With transition-state theory on rev-vdW-DF2//r2SCAN+rVV10, we obtain for diethylzinc adsorbed on a full inhibitor layer of (dimethylamino)trimethylsilane (bound by SiMe3(NMe2) + H* → SiC3H9* + C2H7N; 2.8 per nm²) on amorphous SiO₂ surface bearing 4.1 OH groups per nm² (1.45 nm² cell) (remark: not checked against measurements; one patch of a glass that a learned potential made; the slab has a lower form; with estimated vibrations) a log10(k_des/s⁻¹) for molecular desorption at 150 °C of 12.9.